Calculated properties

Crystal & Case & Theory & Remark & Initial-state In 1s binding-energy shift (relative to its element's mean in the defect-free film) [eV] & Initial-state In 1s binding-energy shift (relative to the same atom without the defect) [eV] \\
\hline
amorphous InGaZnO₄ & In atom (bonded to 6 O; 2.56 Å from the defect) at interstitial H (charge +1; as a hydroxyl; nearest metals Zn at 2.5 Å, In at 2.6 Å, Ga at 3.0 Å, In at 3.0 Å and In at 3.2 Å) & r²SCAN & not checked against measurements; a learned potential made the glass; includes a lasting rearrangement of the glass; without the cell's charged background, about 0.2 eV higher per unit of positive charge; with the core hole its sign may differ & 0.02 & 0.28 \\